First-principles data

CI5NS2 (P-1, #2) | GAM | computed E_g: 1.40 eV
Ba2BrLiO6 (Fm-3m, #225) | DFT (PBEsol) | V/N: 12.8 Å^3/atom
CoHf5 (Cmmm, #65) | HSE06 hybrid DFT | V/N: 20.3 Å^3/atom
EuTcGe (Pnma) | PBE+U | enthalpy of formation: -0.11 eV atom⁻¹